DFT results

Task: estimate the PET-OMat-S (machine-learned potential) result for intermetallic PdCo2PtIn2 [P3m1].
Answer: stiffness matrix element C11 197.8 GPa, stiffness matrix element C12 105.5 GPa, stiffness matrix element C13 79.04 GPa, stiffness matrix element C33 236.8 GPa and stiffness matrix element C44 24.90 GPa

Q: What does r²SCAN give for intermetallic RuPtAgAl [F-43m] (remark: doubtful)?
A: The stiffness matrix element C11 is 145.9 GPa, the stiffness matrix element C12 is 176.4 GPa and the stiffness matrix element C44 is 77.31 GPa.

Task: estimate the SevenNet-0 (machine-learned potential) result for Na4CuI5 (sodium copper iodide) [R-3m].
Answer: stiffness matrix element C11 18.05 GPa, stiffness matrix element C12 26.93 GPa, stiffness matrix element C13 13.63 GPa, stiffness matrix element C33 31.98 GPa and stiffness matrix element C44 9.51 GPa

Q: What does PET-OMat-S (machine-learned potential) give for CuSc4AlTe8 (copper scandium aluminum telluride) [P-42m]?
A: The stiffness matrix element C11 is 20.20 GPa, the stiffness matrix element C12 is 12.79 GPa, the stiffness matrix element C13 is 15.26 GPa, the stiffness matrix element C33 is 27.30 GPa and the stiffness matrix element C44 is -6.21 GPa.

Task: estimate the PBEsol result for HfAuB4 [P6/mmm] (remark: doubtful: the cell is unstable against strain in DFT).
Answer: stiffness matrix element C11 443.2 GPa, stiffness matrix element C12 104.4 GPa, stiffness matrix element C13 123.0 GPa, stiffness matrix element C33 245.9 GPa and stiffness matrix element C44 -193.8 GPa

Q: What does PET-OMat-S (machine-learned potential) give for MgCoPt2B [P4/mmm] (remark: doubtful: the cell is unstable against strain in DFT)?
A: The stiffness matrix element C11 is 350.8 GPa, the stiffness matrix element C12 is 84.07 GPa, the stiffness matrix element C13 is 85.09 GPa, the stiffness matrix element C33 is 271.9 GPa and the stiffness matrix element C44 is 59.77 GPa.

Task: estimate the PET-OMAD-S (machine-learned potential) result for BiScTe3 [R3m].
Answer: stiffness matrix element C11 39.83 GPa, stiffness matrix element C12 24.80 GPa, stiffness matrix element C13 22.86 GPa, stiffness matrix element C33 38.86 GPa and stiffness matrix element C44 -0.61 GPa

Task: estimate the SevenNet-0 (machine-learned potential) result for intermetallic FeIrPdGa [F-43m] (remark: doubtful: the cell is unstable against strain in DFT).
Answer: stiffness matrix element C11 156.8 GPa, stiffness matrix element C12 195.8 GPa and stiffness matrix element C44 55.99 GPa